DFT results

α-cristobalite SiO2(101) at a single-silanol coverage of 4.9 groups/nm², etch step (*O)2GeF2 + H2O(g) → (*O)GeF2(OH) + *OH (H2O breaking the Ge-O back bond; once the site has reacted with 1 HF; Ge in place of the reacting Si atom), simulation cell of 1.63 nm² | HSE06-D3(BJ)//r2SCAN+rVV10 with a CCSD(T) cluster correction (remark: not checked against measurements) | energy of adsorption before reaction (negative = favourable): -0.36 eV | energy change on forming the product from the separated reactants: 0.09 eV
Al(EtCp) adsorbed on Al/Ir-terminated IrAl(110) | r2SCAN+rVV10//rev-vdW-DF2 (remark: the same calculation in rev-vdW-DF2 missed its lab check on binding energies) | harmonic Gibbs free energy of adsorption at 10 Pa and 200 °C: -2.73 eV | harmonic Gibbs free energy of adsorption at 10 Pa and 300 °C: -2.45 eV | harmonic Gibbs free energy of adsorption at 10 Pa and 400 °C: -2.18 eV
gaseous NbF5(NH3), name: amminepentafluoroniobium | ωB97M-V//ωB97X-D3(BJ) (remark: not checked against measurements) | ionization energy without geometry relaxation: 13.33 eV | adiabatic IP (cation fragments into a weakly bound complex): 10.58 eV | E(neutral) − E(anion) with both at the neutral equilibrium geometry: 0.56 eV | EA_adiab: 1.40 eV | vertical detachment energy (VDE) of the anion: 2.08 eV
diamond cubic Si, Va_Si–As_Si pair, charge 0, spin 1/2, about Cs symmetry, nucleus: Si with 4 Si at 2.34 to 2.38 Å, 5.91 Å from the atom with the most spin, mean of 2 alike | PBEsol on HSE06 geometries (remark: the isotropic part lacks core polarization) | A_iso(²⁹Si): -14.8 MHz | anisotropic ²⁹Si hyperfine constant b (A∥ = a + 2b): -3.38 MHz